Compound & Symmetry & System & Theory & Isotropic average of the lattice thermal conductivity κ_l at 300 K from MLP-based BTE calculations [W m⁻¹ K⁻¹] & BTE-calculated κ_latt in the direction of easiest heat flow at 300 K (ML interatomic potential) [W m⁻¹ K⁻¹] & Lattice contribution to the thermal conductivity at 300 K, minimized over direction (Boltzmann equation, ML interatomic potential) [W m⁻¹ K⁻¹] & Anisotropy factor κ_lat(max)/κ_lat(min) at T = 300 K from the BTE with MLIP force constants & κ_L,avg (300 K, isotopically pure, BTE, MLIP) [W m⁻¹ K⁻¹] & Average phonon linewidth as a percentage of frequency at 300 K from a BTE calculation with a machine learning potential (MLP) [%] \\
\hline
Bi2SrO6 & P-31m & temperature: 300 & Boltzmann equation in PET-MAD, on a structure that the potential relaxed and DFT didn't & 6.40 & 7.65 & 3.91 & 1.96 & 6.41 & 1.22 \\
CaB2C2 & I4/mcm & temperature: 300 & Boltzmann equation in PET-MAD, on a structure that the potential relaxed and DFT didn't & 29.76 & 37.34 & 14.62 & 2.55 & 33.65 & 0.60 \\